First-principles data

C15H15N3O5Zn [P-1] was studied in r2SCAN with spin–orbit coupling, where its spin-orbit-induced spin splitting in the valence band equals 0.00 meV, its linear spin-splitting coefficient for holes equals 0.00 eV Å, its conduction band spin-splitting energy equals 0.00 meV and its conduction-band spin-splitting coefficient α equals 0.00 eV Å.

Fr2(O2)F6 [P1] was studied in r2SCAN with spin–orbit coupling, where its spin-orbit-induced spin splitting in the valence band equals 2 meV and its conduction band spin-splitting energy equals 3 meV.